crystal; space group; case; functional; remark; result
zinc telluride; F4̄3m; perfect 0° (screw) dislocation, b = 1/2⟨110⟩, line direction ⟨110⟩, lowest-energy core found, periodic dislocation dipole, core separation 21 Å; r2SCAN; not checked against measurements; "smallest bond angle (at the core) 86 degrees; largest bond angle (at the core) 134 degrees; lowest change in an atom's Voronoi volume from the bulk (at the core) -2.1 %; highest change in an atom's Voronoi volume from the bulk (at the core) 12.8 %"
α-cristobalite SiO₂(101) at a coverage of 4.9 NH₂ nm⁻²; -; "band of the wag of NH2 bonded to Si (mixed with the Si-N stretch of NH2 bonded to Si; 2 modes per cell) at the reacting site after the step N-H* + HfCl4 → N-HfCl3* + HCl, cell area 1.6 nm²"; rev-vdW-DF2; "such values missed their lab check in r2SCAN+rVV10; one of several forms of this termination; the product may have lower forms; less sure, as it couples to atoms that were held"; harmonic wavenumber (intensity-weighted mean) 605 cm-1
the gas-phase dissociation GeHF3⁺ → GeHF2⁺ + F; -; -; ωB97M-V//ωB97X-D3(BJ); not checked against measurements; dissociation energy at 0 K 1.13 eV
one Ru adatom on Ru(0001) with substitutional Pt at x = 0.25 in the first atomic layer; -; -; transition-state theory on r2SCAN+rVV10; "not checked against measurements; the added element's arrangement is assumed"; "rate per path of hopping in the easiest direction (25 °C) 0.024 s⁻¹; rate per path of hopping in the easiest direction (100 °C) 18 s⁻¹; rate per path of hopping in the easiest direction (250 °C) 35000 s⁻¹; rate per path of hopping in the easiest direction (400 °C) 2.3e+06 s⁻¹"
NiAl(110) (clean surface); -; "C atom (bonded to 2 H and 2 C; one of 2 alike) of intact adsorbed BuSH, coverage 1.08 × 10¹⁴ cm⁻²"; r2SCAN ΔSCF on r2SCAN+rVV10 geometries; "not checked against measurements; the hole is probably overscreened in this small cell"; "core-level C 1s binding-energy shift (relative to C bonded to 2 H and 2 C in gaseous BuSH, 1.52 and 1.53 Å from its heavy neighbours, after adding the adsorbate-free surface's work function) -0.74 eV; final-state (screening) part of the C 1s shift (relative to C bonded to 2 H and 2 C in gaseous BuSH, 1.52 and 1.53 Å from its heavy neighbours, after adding the adsorbate-free surface's work function) -1.57 eV"
amorphous GaZnO_x (Ga/Zn = 5/1); -; "O atom (bonded to 1 Ga and 2 Zn; to 1 Ga and 3 Zn without the defect; 1.74 Å from the defect) at an O vacancy holding two H (charge +2; as one H on metal and a hydroxyl; the missing O was bonded to 2 Ga and 2 Zn; nearest metals Ga at 1.8 Å, Zn at 2.2 Å, Ga at 2.3 Å, Zn at 2.5 Å and Ga at 3.2 Å)"; HSE06 on r2SCAN geometries; "such values missed their lab check; a learned potential made the glass; the sign means little, as η is near 1"; quadrupole coupling C_Q of ¹⁷O -2.94 MHz
formation of SiI₂* and iPr-AMD* from SiI₂N(C(CH₃)(NCH(CH₃)₂))(CH(CH₃)₂)* on δ-Ni₂Si(100) terminated by nickel (unit cell edges b < a < c); -; iPr-amd: N,N'-diisopropylacetamidinate; harmonic transition-state theory on optB88-vdW//rev-vdW-DF2; the same calculation in rev-vdW-DF2 missed its lab check on barriers; "log10 of the forward rate constant in s⁻¹ (200 °C) 7.5; log10 of the forward rate constant in s⁻¹ (300 °C) 8.4; log10 of the forward rate constant in s⁻¹ (400 °C) 9.0"
a-In–Ga–Zn–O with cation ratio In:Ga:Zn = 5:1:3; -; nearest metal to an H on metal at interstitial H (charge -1); LAK on r2SCAN geometries; "such values missed their lab check; a learned potential made the glass; some sites include a lasting rearrangement of the glass; most sites probably have a lower form"; "size of the quadrupole coupling C_Q of ⁶⁷Zn (mean over 7 sites where that is Zn) 19.3 MHz; size of the quadrupole coupling C_Q of ⁶⁷Zn (lowest of 7 sites where that is Zn) 8.5 MHz; size of the quadrupole coupling C_Q of ⁶⁷Zn (highest of 7 sites where that is Zn) 33.2 MHz; scatter (1σ) of the size of the quadrupole coupling C_Q of ⁶⁷Zn (over 7 sites where that is Zn) 8.7 MHz; size of the quadrupole coupling C_Q of ⁶⁷Zn (mean over the 3 sites where it's bonded to 3 O and 1 H) 15.4 MHz; size of the quadrupole coupling C_Q of ⁶⁷Zn (mean over the 4 sites where it's bonded to 4 O and 1 H) 22.2 MHz"
amorphous indium gallium oxide (In:Ga = 1:5 in atomic ratio) with interstitial hydrogen; -; realization no. 4 of the 180-atom cell; r2SCAN; "a learned potential made the glass; not checked against measurements; the RPA puts such levels lower in energy"; "transition level below conduction band (+1/-1, between each charge's most stable site, counting only the hydride at -1) -0.45 eV; transition level below conduction band (+1/-1, between each charge's most stable site) -0.38 eV"
wurtzite Al₀.₆₇Sc₀.₃₃N(0001) capacitor with short-circuited Pt(111) electrodes; -; 8 cation layers thick, ordered alloy with minority cations in zigzag chains, fcc Pt strained to match the film, abrupt interfaces, single domain; PBEsol on r2SCAN+rVV10 geometries; not checked against measurements; out-of-plane electric field in the film (negative if it opposes the polarization) 1.9 MV/cm
gas-phase reaction Zr(N(CH3)2)4 + HOSiH2OSiH2OH → Zr(OSiH2OSiH2OH)(N(CH3)2)3 + HN(CH3)2; -; "path: proton relay through the neighboring OH; second reactant: a molecular model of a pair of neighbouring silanols; surface modeled: silica"; PBE0-D3(BJ)//ωB97X-D3(BJ); "not checked against measurements; the direct proton transfer may be lower"; activation enthalpy at 298 K (from separated reactants, singlet path) -74.8 kJ/mol
HfO₂:(La,Mo) in the polar Pca2₁ phase, on 6.25% and 3.12% of cation sites respectively; -; fully relaxed, one Hf₂₉La₂MoO₆₄ special quasirandom structure (SQS), single-domain, x_1 along the long axis and x_3 along P, with P referenced to fluorite; r2SCAN; not checked against measurements; "piezoelectric constant d33 -2.1 pm/V; piezoelectric constant d31 -9.0 pm/V; piezoelectric constant d32 -1.7 pm/V; piezoelectric constant d15 -5.3 pm/V; piezoelectric constant d24 6.3 pm/V; piezoelectric constant d33,f of a clamped film (along c) -4.62 pm/V"
the gas-phase reaction ZnHCl → Zn + HCl; -; -; r2SCAN-D4//PBE0-D3(BJ); "not checked against measurements; the program warned about an electronic state"; activation enthalpy at 298 K (one step) 268.9 kJ/mol
gallium phosphide; -; Mo(Ga) center, charge state -1; PBEsol; from a small supercell, whose images affect the defect strongly; "distance from Mo to P (the 4 nearest P) 2.31 Å; stretching force constant between Mo and P (the 4 nearest P) 10.8 eV/Å²"
polar orthorhombic (Pca21) Hf0.5Zr0.5O2 with uncompensated vacancies on 3.12% of the O sites; -; (111) film at 0% biaxial strain, one quasi-random Hf16Zr16O62 cell, single domain, axis 1 the long one and 3 along the polarization as counted from fluorite; r2SCAN+rVV10; not checked against measurements; "elastic constant C11 387 GPa; elastic constant C22 386 GPa; elastic constant C33 352 GPa; elastic constant C23 122 GPa; elastic constant C13 114 GPa; elastic constant C12 154 GPa"
scandium and tungsten co-doped HfO₂, monoclinic P21/c polymorph, 6.25% and 3.12% of cation sites respectively; -; fully relaxed, single Hf₂₉Sc₂WO₆₄ SQS; r2SCAN+rVV10; -; "monoclinic angle 99.3 degrees; volume per cation site 34.10 Å³"
amorphous InGaZnO₄ (a-InGaZnO₄); -; O atom (bonded to 1 Ga and 3 Zn at 1.83 to 2.13 Å), pristine, quenched model 5; r2SCAN; "such values missed their lab check; a learned potential made the glass"; "quadrupole coupling C_Q of ¹⁷O -4.02 MHz; field-gradient asymmetry η 0.37"
Si(100)-(2×1), with one F on each dimer atom; -; etch step (*Si)2(*SiF)Si• + NF3(g) → (*Si)2(*SiF)SiF + NF2(g) (the dangling bond taking F from NF3), 1.18 nm² cell; RPBE//r2SCAN+rVV10; not checked against measurements; "adsorption energy before reaction (negative if bound) 0.20 eV; reaction energy (from the separated reactants to the separated products) -2.90 eV; reaction energy (from the separated reactants to the adsorbed products, before desorption) -2.82 eV; desorption energy of the gaseous product -0.08 eV"
diplatinum silicide; I4/mmm; v(Pt) center; LAK + defect scattering theory; "not checked against measurements; spin-orbit coupling would change it"; residual resistivity in the dilute limit (averaged over directions) 7.07 μΩ cm per at.%
polar tetragonal (P4mm) PbTiO₃(001) slab between the (001) faces of two short-circuited palladium electrodes; -; 17 cation planes thick, ending in TiO2, fcc Pd strained to fit the film, abrupt single-domain model; r2SCAN+rVV10; "not checked against measurements; carriers spilled into the film in r2SCAN+rVV10, so barriers and fields reflect a pinned band edge, not the interface"; "out-of-plane zero-field polarization of the structure in the film's middle 74.9 μC/cm²; electric displacement field in the film's middle 72.9 μC/cm²"
a-In–Ga–Zn–O with cation ratio In:Ga:Zn = 4:1:1; -; "O atom (bonded to 3 In and 1 Ga; 3.89 Å from the defect) at interstitial H (charge -1; as a hydroxyl; nearest metals Zn at 2.3 Å, In at 2.5 Å, In at 2.6 Å, In at 2.6 Å and In at 2.8 Å)"; HSE06 on r2SCAN geometries; "such values missed their lab check; a learned potential made the glass; it may ionize in a larger cell; metals trap two of the electrons, and in HSE06 such forms are almost never as stable as charge +1"; quadrupole coupling C_Q of ¹⁷O 3.23 MHz
bare TiN(100); -; inhibitor layer of 1,2-ethanedithiol (bound by ethanedithiol → C2H5S2* + ½ H2), 1.78 nm² cell; RPBE//r2SCAN+rVV10; "r2SCAN+rVV10 missed its lab check on layers' densities and losses; its electronic state is in doubt"; reaction energy per added molecule (from 3.4 to 3.9 per nm²) 0.99 eV
β-Si₃N₄(0001) (NH₂: 6.0 nm⁻², NH: 6.0 nm⁻²); -; "etch step (*N)2(*NH)HfF + H2O(g) → (*N)2HfF(OH)···*NH2 (H2O adding across the Hf-N back bond (to *NH); Hf in place of the reacting Si atom; the site also has a dative bond to *NH), 1.50 nm² surface cell"; HSE06-D3(BJ)//r2SCAN+rVV10; -; "calculated gap of the thin slab with its surface states (before the step) 4.33 eV; highest occupied level of the slab (before the step, relative to vacuum) -5.16 eV; lowest unoccupied level of the slab (before the step, relative to vacuum) -0.83 eV; calculated gap of the thin slab with its surface states (at the transition state) 4.41 eV; calculated gap of the thin slab with its surface states (with the products adsorbed) 4.43 eV"
a-In–Ga–Zn–O with cation ratio In:Ga:Zn = 2:1:1; -; "O atom (bonded to 2 In and 1 Ga; 3.67 Å from the defect) at an O vacancy holding one H (charge +1; as H on metal; the missing O was bonded to 3 In and 1 Zn; nearest metals In at 1.9 Å, In at 2.5 Å, Zn at 2.6 Å, In at 2.7 Å and In at 3.3 Å)"; LAK on r2SCAN geometries; "such values missed their lab check; a learned potential made the glass; includes a lasting rearrangement of the glass"; quadrupole coupling C_Q of ¹⁷O 4.51 MHz